Task: estimate the DFT (PBEsol) result for ordered LiCa2Zn0.5Cd0.5 [No. 166] (-3% biaxial strain in the (0001) plane).
Answer: D(E) averaged from about 0.2 eV below to about 0.2 eV above E_F 0.903 states/eV per atom, E_strain 8.578 meV atom⁻¹ and average in-plane stress (tensile positive) -1.837 GPa

Q: What does PW91 give for Pd [Fm-3m]?
A: The D(E) averaged from about 0.2 eV below to about 0.2 eV above E_F is 2.182 states/eV per atom and the average Fermi velocity is 2.837 10⁵ m/s.

Q: What does DFT (PBE) give for AuAg2In2 [No. 41]?
A: The D(E) averaged from about 0.2 eV below to about 0.2 eV above E_F is 0.407 states/eV per atom.

Task: estimate the AM05 result for Hf4C3N [No. 166] (-0.5% biaxial strain in the (0001) plane).
Answer: D(E) averaged from about 0.2 eV below to about 0.2 eV above E_F 0.152 states/eV per atom